Calculated properties

a vacancy of S in free-standing monolayer WS2 (2H) under 2% biaxial compression was studied in r2SCAN+rVV10, where its thermodynamically stable charge state with the Fermi level at mid-gap equals 0.00 e.